Computed values

r2SCAN+U gives FrFe2Cl7 [Aea2] a site magnetic moment (max.) of 3.87 Bohr magnetons, a magnetisation μ0M of 0.00 T and a min(E_non-FM) − EFM of -24 meV per magnetic atom.

r2SCAN+rVV10 gives FeGa2Te5 [R-3m] a site magnetic moment (max.) of 2.73 Bohr magnetons, a magnetisation μ0M of 0.00 T, an abs(P(EF)) of 0.00 % and a min(E_non-FM) − EFM of -54 meV per magnetic atom.

r2SCAN+rVV10 gives La4AsO2 [R-3m] a site magnetic moment (max.) of 0.12 Bohr magnetons, a magnetisation μ0M of 0.00 T and an abs(P(EF)) of 0.00 %.

r2SCAN+U+rVV10 predicts that TiW2O7 [Imm2] has a site magnetic moment (max.) of 0.64 Bohr magnetons, a magnetisation μ0M of 0.17 T, an abs(P(EF)) of 74 % and a min(E_non-FM) − EFM of 9 meV per magnetic atom.

r2SCAN+rVV10 predicts that Mn3CoP3 [P4/nmm] has a site magnetic moment (max.) of 3.50 Bohr magnetons, a magnetisation μ0M of 0.00 T, an abs(P(EF)) of 0.00 % and a min(E_non-FM) − EFM of -88 meV per magnetic atom.

r2SCAN gives MnFe [P4/mmm] a site magnetic moment (max.) of 3.50 Bohr magnetons, a magnetisation μ0M of 1.15 T, an abs(P(EF)) of 29 % and a min(E_non-FM) − EFM of -117.5 meV per magnetic atom.

r2SCAN+U predicts that Cu5O4 [P4/mbm] has a site magnetic moment (max.) of 0.63 Bohr magnetons, a magnetisation μ0M of 0.00 T and a min(E_non-FM) − EFM of -35 meV per magnetic atom.

r2SCAN+U gives YMnInO5 [Pbam] (remark: the magnetic order is undecided) a site magnetic moment (max.) of 2.64 Bohr magnetons, a magnetisation μ0M of 0.37 T and a min(E_non-FM) − EFM of 0.0 meV per magnetic atom.

r2SCAN gives MnFeGa2 [P4/mmm] a site magnetic moment (max.) of 3.35 Bohr magnetons, a magnetisation μ0M of 0.00 T, an abs(P(EF)) of 0.00 % and a min(E_non-FM) − EFM of -88 meV per magnetic atom.

r2SCAN+U predicts that trititanium pentoxide [P-1] has a site magnetic moment (max.) of 0.64 Bohr magnetons, a magnetisation μ0M of 0.13 T and a min(E_non-FM) − EFM of -10 meV per magnetic atom.

In experiments on NiMn2O4 (Fd-3m), the saturation moment per atom is 0.0943 μB (cation distribution parameter y = 0.80). r2SCAN+U gives inverse spinel nickel manganite [P4_122] a site magnetic moment (max.) of 3.94 Bohr magnetons, a magnetisation μ0M of 0.94 T and a min(E_non-FM) − EFM of -40 meV per magnetic atom.

HSE06 predicts that K2Ba4Fe4Sn3O17 [R32] has a site magnetic moment (max.) of 3.74 Bohr magnetons, a magnetisation μ0M of 0.00 T and a min(E_non-FM) − EFM of -216 meV per magnetic atom.

r2SCAN gives YCo3Ti2N4 [P1] (remark: the magnetic order is undecided) a site magnetic moment (max.) of 2.13 Bohr magnetons, a magnetisation μ0M of 0.60 T, an abs(P(EF)) of 49 % and a min(E_non-FM) − EFM of 0.0 meV per magnetic atom.

r2SCAN gives WMn6Al [Pmmm] a site magnetic moment (max.) of 3.66 Bohr magnetons, a magnetisation μ0M of 0.19 T, an abs(P(EF)) of 44 % and a min(E_non-FM) − EFM of -94.2 meV per magnetic atom.

r2SCAN predicts that Cr5B2 [I4/mcm] has a site magnetic moment (max.) of 1.92 Bohr magnetons, a magnetisation μ0M of 0.00 T, an abs(P(EF)) of 0.00 % and a min(E_non-FM) − EFM of -82 meV per magnetic atom.

PBEsol gives Sm2ZrCo2Si3 [Cmcm] (remark: 4f moments left out) a site magnetic moment (max.) of 0.28 Bohr magnetons, a magnetisation μ0M of 0.08 T, an abs(P(EF)) of 6 % and a min(E_non-FM) − EFM of 4 meV per magnetic atom.

r2SCAN+U predicts that Cu3Ni4O7 [P1] has a site magnetic moment (max.) of 1.66 Bohr magnetons, a magnetisation μ0M of 0.00 T and a min(E_non-FM) − EFM of -94 meV per magnetic atom.

r2SCAN gives FeIn2Te4 [Cm] (remark: the magnetic order is undecided) a site magnetic moment (max.) of 3.36 Bohr magnetons, a magnetisation μ0M of 0.06 T and a min(E_non-FM) − EFM of -109 meV per magnetic atom.

r2SCAN+rVV10 gives Cr2Sn2S5 [Pnma] a site magnetic moment (max.) of 2.74 Bohr magnetons, a magnetisation μ0M of 0.00 T and a min(E_non-FM) − EFM of -18 meV per magnetic atom.

r2SCAN predicts that GaOsO4 [Cmmm] has a site magnetic moment (max.) of 0.43 Bohr magnetons, a magnetisation μ0M of 0.00 T and a min(E_non-FM) − EFM of -9 meV per magnetic atom.

r2SCAN gives BaFe2GeSe6 [I222] a site magnetic moment (max.) of 3.44 Bohr magnetons, a magnetisation μ0M of 0.00 T and a min(E_non-FM) − EFM of -474 meV per magnetic atom.

r2SCAN gives Nd2TiVO6 [I4/m] (remark: 4f moments left out) a site magnetic moment (max.) of 1.81 Bohr magnetons, a magnetisation μ0M of 0.00 T, an abs(P(EF)) of 0.00 % and a min(E_non-FM) − EFM of -47.9 meV per magnetic atom.

r2SCAN+rVV10 gives V3Se5 [P-1] a site magnetic moment (max.) of 1.93 Bohr magnetons, a magnetisation μ0M of 0.36 T, an abs(P(EF)) of 97 % and a min(E_non-FM) − EFM of 16 meV per magnetic atom.

r2SCAN predicts that Y2TiAl [P1] (remark: the magnetic order is undecided) has a site magnetic moment (max.) of 1.01 Bohr magnetons, a magnetisation μ0M of 0.00 T and an abs(P(EF)) of 2 %.